First-principles data

| compound | symmetry | case | method | remark | result |
|---|---|---|---|---|---|
| isolated neutral Ar–Se atom pair | - | different orbitals for different spins, lowest state found | scalar-relativistic r2SCAN | - | N↑ − N↓ at 0.2 Å separation 2; N↑ − N↓ at 0.25 Å separation 2; N↑ − N↓ at 0.3 Å separation 2; N↑ − N↓ at 0.35 Å separation 2; N↑ − N↓ at 0.4 Å separation 2; N↑ − N↓ at 0.45 Å separation 2 |
| interstitial N at the coincidence interface of tetragonal MoSi2(110) with β-Si3N4(0001) | - | solute coverage 1 atom per 0.53 nm², 3:1 coincidence cell, 29.9° rotation, Si3N4 strained 3.1% and 2.8% | DFT (PBEsol) | the same calculation in r2SCAN missed its lab check; an idealized interface, with no sites tried inside the Si3N4; the fracture surfaces are metastable | solute-induced change in the work of separation per solute atom in the Rice-Wang model, solute on the MoSi2 side after fracture (negative = embrittling) -0.84 eV |
| otherwise clean GaAs(001)-c(4×4)α | - | reaction H* + H* → H2(g) (recombinative desorption) at the two atoms of one dimer (Ga-H and As-H), the dimer is the middle one of its block, 1.28 nm² cell | r2SCAN+rVV10 | this method missed its lab check on barriers; the surface rearranged as it relaxed | activation energy 1.30 eV; ΔE‡_rev (adsorbed products) 1.30 eV |
| hydroxylated m-ZrO2(-111), bridging OH coverage 4.5 nm⁻² | - | reaction OH* + EtOH → OEt* + H2O (EtOH = ethanol), 1.33 nm² supercell | HSE06-D3(BJ)//r2SCAN+rVV10 | not checked against measurements | adsorbed-product state energy with respect to the isolated reactants -1.46 eV; reaction energy to the fully separated products, referenced to the separated reactants -0.19 eV; desorption energy of the gaseous by-product 1.27 eV |
| reaction of adsorbed NH2 with adsorbed O to give adsorbed NH and adsorbed OH on Ni-terminated δ-Ni2Si(100), indexed with b < a < c | - | - | harmonic transition-state theory on rev-vdW-DF2 | this method missed its lab check on barriers; a lower minimum lies just before the saddle | log10 of the forward rate coefficient in s⁻¹ per surface site at 200 °C, for unit coverages of the reactants 5.3; log10 of the forward rate coefficient in s⁻¹ per surface site at 300 °C, for unit coverages of the reactants 6.8; log10 of the forward rate coefficient in s⁻¹ per surface site at 400 °C, for unit coverages of the reactants 7.8 |
| 4H-SiC | P63mc | Cr on Si's site, 4H polytype, charge -2, spin 2, on the quasi-cubic site of Si, about C3v symmetry, nucleus: C with 4 Si at 1.86 to 1.90 Å, 4.78 Å from the atom with the most spin, mean of 6 alike | DD-PBE0 on HSE06 geometries | - | ¹³C Fermi contact term a 3.98 MHz; ¹³C anisotropic hyperfine parameter b (A∥ = a + 2b) 0.38 MHz; Voronoi atomic spin population ρ 0.011 electrons |
| the gas-phase reaction WO2I2 → WOI2 + O | - | - | RPBE//PBE0-D3(BJ) | not checked against measurements | reaction enthalpy at 298 K 686.2 kJ mol⁻¹ |
| an O vacancy with added F near the interface of amorphous Al2O3 on amorphous In3GaZn2O8 | - | 1.3 Å into the amorphous In3GaZn2O8 from interface 1 | HISS | one site in one model; a nearby site is lower; a lower state of another sort isn't counted; a lower structure may be missing; not checked against measurements | dissociation energy for release of a free F atom, EF = E_VBM of a-In3GaZn2O8 2.45 eV; fluorine binding energy (positive when bound, relative to the free atom) for a midgap Fermi level in amorphous In3GaZn2O8 4.04 eV; binding energy with respect to atomic F (positive = exothermic binding) at EF = EC of amorphous In3GaZn2O8 5.64 eV |
| Pca2₁ ZrO2 with 3.12% Ge on the cation sites | - | fully relaxed, single Zr31GeO64 SQS | DFT (PBEsol) | not checked against measurements | isotropic aggregate bulk modulus, (KV + KR)/2 199 GPa; G_VRH 98 GPa |
| isolated neutral Tc–Ru atom pair | - | different orbitals for different spins, lowest state found | scalar-relativistic r2SCAN | - | N↑ − N↓ at 0.3 Å separation 1; N↑ − N↓ at 0.35 Å separation 3; N↑ − N↓ at 0.4 Å separation 1; N↑ − N↓ at 0.5 Å separation 3; N↑ − N↓ at 0.6 Å separation 5; N↑ − N↓ at 0.7 Å separation 5 |
| Ta-doped anatase TiO2 (4 Ta on Ti sites and 1 Ti vacancy per 12 formula units) | - | lowest-energy config. found, stress σ = 0, s.g. P1 | r2SCAN+rVV10 | not checked against measurements | computed band gap 2.76 eV |
| an interstitial N2 molecule in amorphous InGaZnO4 of low density (4.75 g/cm³) | - | at a site beside a void where it rests at charge 0 as an N2 molecule, with N bonded to no metal, and N bonded to Zn at 2.39 Å, Fermi level at the conduction band minimum, against N2 gas | HSE06 (relaxed in HSE06) | a learned potential made the glass; not checked against measurements; without dispersion; one site in one model | E_f (q = 0) -0.13 eV |